DFT results

Ni₆Se₂Sn [I4mm, #107], (100) face, 5.5 Å thick film by r2SCAN → surface energy 1.28 J/m²
GaI₂ [C2, #5], (100) face, 12.4 Å thick film by PET-OMat-S (machine-learned potential) → surface energy 0.03 J/m²
AgCu2Al [P4mm], (110) surface, 10.9 Å film by HSE06 (remark: doubtful: it includes the strain energy of another functional's geometry) → surface energy 1.12 J/m²
CoFe₂Se₄ [C2/m, #12], (010) face, 3.5 Å thick film by PBEsol (remark: doubtful) → surface energy 0.37 J/m²
Ga₂MoNb₂ [P4/mbm, #127], (101) face, 10.9 Å thick film by r²SCAN+SOC (remark: doubtful: it includes the strain energy of another functional's geometry) → surface energy 2.46 J/m²
CN₃Nb₃Ti [R3m, #160], (112̄0) face, 7.7 Å thick film by HSE06 (remark: doubtful: it includes the strain energy of another functional's geometry) → surface energy 2.62 J/m²
MgCd3S2Se2 [R3m], (11-20) surface, 4.2 Å film by HSE06 → surface energy 0.31 J/m²
GeKNO [Pca2₁, #29], (100) face, 5.7 Å thick film by LDA (remark: doubtful: it includes the strain energy of another functional's geometry) → surface energy 0.98 J/m²
CoNi₂Si₅V [Imm2, #44], (010) face, 5.7 Å thick film by HSE06 (remark: doubtful: it includes the strain energy of another functional's geometry) → surface energy 1.99 J/m²
Pd₈Ti [I4/mmm, #139], (001) face, 3.9 Å thick film by BLYP (remark: doubtful: it includes the strain energy of another functional's geometry) → surface energy 1.11 J/m²
Mg₂SrY [P4/mmm, #123], (110) face, 11.1 Å thick film by r2SCAN → surface energy 0.72 J/m²
V4GaGeC2 [P-6m2], (11-20) surface, 7.3 Å film by r²SCAN+D3(BJ) → surface energy 3.11 J/m²
CdNaPS₄ [I4̄, #82], (100) face, 12.8 Å thick film by PBEsol → surface energy 0.19 J/m²
Sr2BiF2 [I4/mmm], (101) surface, 15.5 Å film by r²SCAN+SOC → surface energy 0.67 J/m²
Pd3Cu [Pm-3m], (111) surface, 11.0 Å film by PBEsol → surface energy 1.66 J/m²
ScPdCu [Cmcm], (100) surface, 6.4 Å film by HSE06 (remark: doubtful: it includes the strain energy of another functional's geometry) → surface energy 1.41 J/m²